DFT results

Compound; Symmetry; System; Functional; Result; experiment
SnHfGe2O8; P2, #3; -; DFT-r2SCAN; "mean separation ⟨d⟩ between germanium and its 6 closest neighbors 1.931 Å; mean separation ⟨d⟩ between hafnium and its 6 closest neighbors 2.062 Å"; -
WVC2; Pmm2, #25; -; SCAN; D(E) averaged from about 0.4 eV below to about 0.4 eV above EF 0.651 states/eV per atom; -
Ti3CN2(001) slab; I4/mmm, #139; t_film = 19.1 Å; DFT-r2SCAN; vacuum work function 2.91 eV; -
In3AlGaP5(010) slab; Cm, #8; t_film = 4.0 Å; PET-OMat-S (machine-learned potential); surface energy 0.53 J m⁻²; -
w-BN(11-20) slab; P63mc, #186; t_film = 6.4 Å; DFT (LDA); calculated band gap Eg 3.46 eV; bulk BN (hexagonal, P63/mmc): band gap = 5.97 eV (bulk)
TaW3CN3; P3m1, #156; -; PET-OMat-S (machine-learned potential); formation enthalpy -0.40 eV atom⁻¹; -
thortveitite-type Cd2As2O7(110) slab; -; t_film = 5.5 Å; DFT-PBEsol; "mean nearest-neighbour distance 1.800 Å; z_max − z_min of the slab's atomic positions 4.450 Å; minimum nearest-neighbour distance 1.695 Å"; -
rutile HfO2; -; nitrogen atom occupying an oxygen lattice site, 1-in-16 replacement; WC; "calculated widest band gap in the vicinity of the Fermi level 2.677 eV; calculated highest occupied to lowest unoccupied eigenvalue gap 0.733 eV"; undoped HfO2 (phase not stated): band gap = 5.68 eV